Crystal & Space group & Case & Theory & Remark & Result \\
\hline
TaW2CN2 & P3m1 & neutral W vacancy (next to 6 N), supercell of 24 atoms & LAK & - & density of states N(E) averaged over approximately EF ± 0.4 eV 0.242 states/eV per atom \\
AgCrP2S6 & P2/c & - & rVV10 & not the ground state & maximum atom-resolved spin moment 2.758 μB \\
(110)-oriented Y3Cu2 surface & Cmmm & thickness t = 4.2 Å & r2SCAN & - & calculated band gap 0.00 eV \\
CoNi2Ga3 & P4/mmm & - & r2SCAN & - & enthalpy of formation -0.29 eV atom⁻¹ \\
LiSr4TaNb2O12 & I4/mmm & - & vdW-DF-C09 & doubtful: it includes the strain energy of another functional's geometry & enthalpy of mixing ΔH_mix from the Im-3m end members LiSr4Ta3O12 and LiSr4Nb3O12 -0.145 meV/atom \\
(100)-oriented Fe3PtNi2 surface & Pmma & thickness t = 3.6 Å & BEEF-vdW & - & net magnetization 1.75 μB/atom \\
PbSnSe2 & P2_1/m & - & SOGGA11 & - & calculated band gap 0.49 eV \\
Ir2Ni & - & (001)-oriented film, thickness ≈ 12 Å, indexed as {110} in the underlying cubic cell & HSE06 & - & E_vac − EF 4.61 eV \\
PtIn5 & I4/mcm & - & HISS & - & calculated band gap 0.00 eV \\
FeWO4Cl & P4/nmm & - & rVV10 & not the ground state & maximum atom-resolved spin moment 3.807 μB \\
LaPtAlSi2 & I4mm & - & r2SCAN & - & average volume per atom 19.1 Å³ per atom \\
KGeCl3 & P2_1/m & Sb atom occupying a Ge lattice site, 1/6 substitution & PBEsol & - & energy of substitution 1.30 eV \\
Ni9Si2Sb & P4/mmm & neutral Sb-on-Ni antisite defect (site 4 of 4), supercell of 48 atoms & r2SCAN & - & density of states N(E) averaged over approximately EF ± 0.4 eV 0.620 states/eV per atom \\
AgAlSiS4 & I-4 & Sn atom occupying an Al lattice site, 1/5 substitution & LDA & - & net spin magnetization integrated over the cell 0.922 μB; maximum atom-resolved spin moment 0.174 μB \\
SrNi2Si2N & I4/mmm & neutral Ni vacancy, 30-atom supercell, referenced to the pure elements & HSE06 & doubtful: it includes the strain energy of another functional's geometry & E_f 2.11 eV \\
Hg2ZnTe3 & P3m1 & - & PET-OMAD-S (machine-learned potential) & - & average volume per atom 32.4 Å³ per atom \\
Sr2ZnGa4Ge3 & P-4m2 & - & PBEsol & - & density of states N(E) averaged over approximately EF ± 0.4 eV 0.300 states/eV per atom \\
VMo4 & R-3m & - & r2SCAN & - & density of states N(E) averaged over approximately EF ± 0.2 eV 0.502 states/eV per atom \\
Y2CF2 & - & (11-20) film, about 7 Å thick (on the ordered crystal's own axes) & PBEsol & - & a-axis lattice constant 6.281 angstrom; b lattice parameter 6.328 angstrom; average nearest-neighbor distance ⟨dNN⟩ 2.254 angstrom; thickness between the outermost atoms 5.529 angstrom \\
MgScCu2 & P63/mmc & - & HSE06 & doubtful: it includes the strain energy of another functional's geometry & enthalpy of formation -0.18 eV atom⁻¹ \\
Cu2MnGeTe4 & Fmm2 & - & PBEsol+DMFT & - & largest paramagnetic-state d-shell local moment at long times 4.303 μB; largest instantaneous d-electron local moment 4.355 μB \\
Ag2CdP2S6 & C2/c & free-standing 2D crystal, layer number N = 1 & HSE03 & - & electron affinity 3.65 eV \\
(101)-oriented Rb2PdBr4Cl2 surface & I4/mmm & thickness t = 17.6 Å & r2SCAN & - & valence band maximum below the vacuum level 6.36 eV \\
(10-10)-oriented Mg3Y3Pt2Al surface & P-62m & thickness t = 6.4 Å & mBEEF & - & E_vac − EF 3.15 eV \\